First-principles data

According to r²SCAN, interstitial F at the Σ11 (113)[1-10] symmetric tilt grain boundary in L12 Al3Sc (most stable site, one solute atom per 1.11 nm²) has a solute-to-nearest-Al distance for the F solute of 1.80 Å, a solute-to-nearest-Sc distance for the F solute of 2.05 Å, a Bader charge of solute F of -0.98 e and a fluorine solute atomic volume from Voronoi analysis of 13.9 Å³.
At the r²SCAN level, interstitial F at the metastable form of the coincidence interface of Al-terminated θ-CuAl2(001) with Ta-terminated WC-type TaN(0001) (solute at its lowest-energy site, one per 1.08 nm², with TaN strained 0.1% and -3.7% to fit a 3:15 surface-cell match at 15° rotation) (remark: an idealized interface, with no sites tried inside the TaN; the clean interface may be only metastable) shows a solute-to-nearest-Al distance for the F solute of 1.80 Å, a Bader charge of solute F of -1.04 e and a fluorine solute atomic volume from Voronoi analysis of 14.4 Å³.
At the r²SCAN level, interstitial F at the coincidence interface of RuAl(110) with N-terminated TiN(111) (solute at its lowest-energy site, one per 1.64 nm², with TiN strained 1.7% and -1.2% to fit a 13:21 surface-cell match at 11.3° rotation) (remark: an idealized interface, with no sites tried inside the TiN; a lower, rearranged form isn't counted) shows a solute-to-nearest-Al distance for the F solute of 1.88 Å, a solute-to-nearest-Ru distance for the F solute of 2.04 Å, a solute-to-nearest-N distance for the F solute of 2.54 Å, a Bader charge of solute F of -0.93 e and a fluorine solute atomic volume from Voronoi analysis of 10.3 Å³.